Calculated properties

alpha-elemental gallium, neutral B interstitial, cell size N_atoms = 32; optB88-vdW; density of states N(E) averaged over approximately EF ± 0.4 eV 0.316 states/eV per atom
Ba2PdO3 [Immm], P substituting for O (next to 1 Pd), 1 in 15; DFT-LDA; density of states N(E) averaged over approximately EF ± 0.4 eV 0.331 states/eV per atom
Mn3AlC [Pm-3m]; r2SCAN meta-GGA (remark: doubtful: the k-mesh, or the interpolation on it, may be too coarse); density of states N(E) averaged over approximately EF ± 0.4 eV 0.520 states/eV per atom; spin polarisation near the Fermi level -35.64 %
Sn2SiGe3 [P3m1]; DFT-LDA; density of states N(E) averaged over approximately EF ± 0.4 eV 0.093 states/eV per atom
Sn2Si4C5Ge [Pm, monoclinic], Bi dopant on a Sn site (4-fold site), 1 of 4 replaced; DFT (PBEsol); density of states N(E) averaged over approximately EF ± 0.4 eV 0.139 states/eV per atom
ordered GaP0.5Sb0.5 [P3m1, trigonal], S dopant on a Sb site, 1 of 9 replaced; DFT (PBE) (remark: doubtful); density of states N(E) averaged over approximately EF ± 0.4 eV 0.128 states/eV per atom
NiPdGeSi [Pmn2_1, orthorhombic]; DFT (PBE); density of states N(E) averaged over approximately EF ± 0.4 eV 0.299 states/eV per atom
ZnFeNa2As2 [P-4m2, tetragonal]; DFT (PBE) (remark: not the ground state); density of states N(E) averaged over approximately EF ± 0.4 eV 0.607 states/eV per atom; spin polarisation near the Fermi level -62.36 %; highest spin magnetic moment among all atomic sites 2.568 μB
Hg3Cu7HfCa [Pm, monoclinic], Ag dopant on a Cu site (site 1 of 7), 7.14% Ag doping; DFT (PBEsol); density of states N(E) averaged over approximately EF ± 0.4 eV 0.463 states/eV per atom
IrCoAl2 [P4/mmm]; r2SCAN+rVV10; density of states N(E) averaged over approximately EF ± 0.4 eV 0.227 states/eV per atom; spin polarisation near the Fermi level 38.98 %; highest spin magnetic moment among all atomic sites 0.616 μB
TaNb2TiO8 [Pm, monoclinic]; SCAN; density of states N(E) averaged over approximately EF ± 0.4 eV 0.479 states/eV per atom
SnSi5Ge5C [Pm, monoclinic]; DFT (PBEsol); density of states N(E) averaged over approximately EF ± 0.4 eV 0.123 states/eV per atom
Fe2B (iron hemiboride) [I4/mcm, tetragonal], Mn dopant on a Fe site, 6.25% Mn doping; DFT (PBEsol); density of states N(E) averaged over approximately EF ± 0.4 eV 0.903 states/eV per atom; spin polarisation near the Fermi level -0.87 %; net spin magnetic moment per cell 24.29 μB; highest spin magnetic moment among all atomic sites 1.696 μB
Co4ScSm [F-43m, cubic]; r2SCAN meta-GGA; density of states N(E) averaged over approximately EF ± 0.4 eV 1.955 states/eV per atom; spin polarisation near the Fermi level 28.97 %; highest spin magnetic moment among all atomic sites 5.091 μB
Re3WB8 [Cm, monoclinic], neutral vacant B site (site 4 of 4), cell size N_atoms = 24; optB88-vdW; density of states N(E) averaged over approximately EF ± 0.4 eV 0.324 states/eV per atom
Ni2ZnO4 [I4_1/a, tetragonal], In dopant on a Zn site, 1 of 4 replaced; r2SCAN meta-GGA; density of states N(E) averaged over approximately EF ± 0.4 eV 0.430 states/eV per atom; spin polarisation near the Fermi level 99.82 %; net spin magnetic moment per cell 9.002 μB; highest spin magnetic moment among all atomic sites 1.111 μB